DFT results

Task: estimate the r2SCAN ΔSCF on r2SCAN+rVV10 geometries result for an O atom (bonded to C and Hf; accepting an H bond from N; one of 4 alike) of intact adsorbed Hf(OMe)4 on TiN(111) with NH adsorbed at 100% of the lattice positions that the next N atoms would occupy (coverage 1.08 per nm²) (remark: not checked against measurements; an idealized termination).
Answer: initial-state part of the O 1s shift (relative to O bonded to C and Hf in gaseous Hf(OMe)4, after adding the adsorbate-free surface's work function) -2.11 eV

Q: What does r2SCAN ΔSCF give for Sr incorporated on the Hf sublattice in ordered Hf0.5Zr0.5O2 in Pc (polar orthorhombic phase, Hf and Zr in alternate (001) planes, charge 0, atom: O with 1 O at 1.49 Å, 1 Hf at 2.13 Å, 1 Zr at 2.19 Å and 1 Sr at 2.61 Å, 2.6 Å from the defect) (remark: such values missed their lab check)?
A: The initial-state O 1s binding-energy shift with respect to the corresponding site in the pristine crystal is 3.11 eV.

Task: estimate the r2SCAN ΔSCF on r2SCAN+rVV10 geometries result for an O atom (in C6H18N3O3Ti; bonded to O and C, and to Ti of the surface) of the adsorbed product of the step O-Ti(NMe2)3* + O3 → O-Ti(NMe2)2(NMeCH2-OOOH)* (earlier: Ti(NMe2)4 binds at O-H and loses NMe2 as HNMe2) on hydroxyl-covered anatase TiO2(001) with a terminal OH density of 4.7 × 10¹⁴ cm⁻² (coverage 0.78 per nm²) (remark: its lab check passed, but had no case like this; the real surface's full reconstruction is left out; the product may have lower forms).
Answer: initial-state part of BE(O 1s) − BE(substrate O 1s) 2.17 eV

Q: What does r2SCAN ΔSCF on r2SCAN+rVV10 geometries give for an O atom (bonded to H and O, and to In of the surface) of intact adsorbed H2O2 on clean (110)-oriented InP surface (coverage 0.68 per nm²) (remark: not checked against measurements; at best metastable, as a reacted form is lower)?
A: The initial-state contribution to the O 1s XPS shift relative to O bonded to H and O in the isolated H2O2 molecule is 1.15 eV.

Q: What does r2SCAN ΔSCF on r2SCAN+rVV10 geometries give for an O atom (bonded to C; accepting an H bond from O) of intact adsorbed hexafluoroacetylacetone (enol) on clean (111)-oriented Cu2O surface (coverage 0.81 per nm²) (remark: not checked against measurements; another termination may be more stable; the surface is metastable, as it has a lower form; includes a rearrangement of the slab; at best metastable, as a reacted form is lower)?
A: The initial-state part of the O 1s shift (relative to O bonded to C in gaseous Hhfac) is -0.77 eV.

Q: What does r2SCAN ΔSCF on r2SCAN+rVV10 geometries give for an O atom (in C3CoNO4; bonded to C; O-C 1.13 Å) of reacted Co(CO)3(NO) (split into C2CoNO3 (on Ir) and CO (on Ir and O)) on Ir(111) with a quarter monolayer of O adsorbed at fcc hollows in a (2×2) pattern (coverage 0.98 per nm²) (remark: not checked against measurements; other products may be lower)?
A: The O 1s BE shift, initial-state part (adsorbate-free surface WF added, reference: O bonded to C in gas-phase Co(CO)3(NO)) is 0.63 eV.

Task: estimate the PBEsol ΔSCF on HSE06+D3(BJ) geometries result for an O atom (bonded to 2 Hf at 1.95 to 1.99 Å with an angle of 108°; 4.0 Å from the defect's centre; 0.8 Å into the amorphous HfO2 from the interface) at a Se vacancy with added 2 H (charge -1; spin moment 1 μB; 2.0 Å into the monolayer WSe2 from the interface) in a stack of non-crystalline HfO2 on top of a single WSe2 monolayer (remark: atoms' shifts narrowly missed their lab check; one small model of the interface).
Answer: initial-state component of the O 1s CLS vs. the same atom in the defect-free cell 0.05 eV and final-state component of the O 1s CLS vs. the same atom in the defect-free cell 0.04 eV

Task: estimate the r2SCAN ΔSCF on r2SCAN+rVV10 geometries result for an O atom (in HO2; bonded to H and O; donating an H bond to O) of reacted O3 (split into OH (with H from the slab, on Si) and HO2 (with H from the slab, on Si)) on α-cristobalite SiO2(101) with 4.9 Si-H per nm² (coverage 0.61 per nm²) (remark: its lab check passed, but had no case like this; other products may be lower).
Answer: initial-state part of BE(O 1s) − BE(substrate O 1s) 1.37 eV

Q: What does r2SCAN ΔSCF on r2SCAN+rVV10 geometries give for an O atom (in CH3AlClO3; bonded to O and Al; accepting an H bond from O) of the adsorbed product of the step O-AlMeCl* + O3 → O-AlCl(OOOMe)* (earlier: AlMe2Cl monomer binds at O-H and loses Me as CH4) on hydroxylated α-Al2O3 (0001) facet with bridge-bonded OH at a surface concentration of 15.3/nm² (coverage 0.73 per nm²) (remark: not checked against measurements; the product may have lower forms)?
A: The O 1s core-level shift in the initial-state approximation (referenced to O bonded to O in gas-phase O3) is -3.76 eV.

Q: What does r2SCAN ΔSCF on r2SCAN+rVV10 geometries give for a surface O atom (bonded to 2 La, and to Zr of the adsorbate; 0.2 Å below the adsorbate-free surface's top heavy atom) beside the adsorbed product of the step O-H* + Zr(NEtMe)4 → O-Zr(NEtMe)3* + HNEtMe on hydroxyl-terminated hexagonal La2O3(0001) with a surface OH density of 10.0 nm⁻² (coverage 0.83 per nm²) (remark: its lab check passed, but had no case like this; one of several forms of this termination; the surface is metastable, as it has a lower form; the substrate's O line converged slowly; the product may have lower forms)?
A: The initial-state part of BE(O 1s) − BE(substrate O 1s) is 0.45 eV.

Task: estimate the r2SCAN ΔSCF on r2SCAN+rVV10 geometries result for an O atom (in C2H6InO3; bonded to 2 O) of the adsorbed product of the step O-InMe2* + O3 → O-InMe(CH2-OOOH)* (earlier: InMe3 binds at O-H and loses Me as CH4) on hydroxylated (111)-oriented slab of bixbyite In2O3 with 3.4 bridged OH groups per nm² (coverage 0.56 per nm²) (remark: its lab check passed, but had no case like this; the product may have lower forms).
Answer: initial-state part of BE(O 1s) − BE(substrate O 1s) 4.73 eV

Task: estimate the r2SCAN ΔSCF on r2SCAN+rVV10 geometries result for an O atom (in CO2; bonded to C) of reacted CO2 (inserted into a surface Si-Si bond) on silicon (100) surface in the 2×1 reconstruction with one fluorine atom bonded to each dimer atom (coverage 0.85 per nm²) (remark: not checked against measurements; other products may be lower).
Answer: initial-state contribution to the O 1s core-level shift relative to O bonded to C in gas-phase CO2 -0.80 eV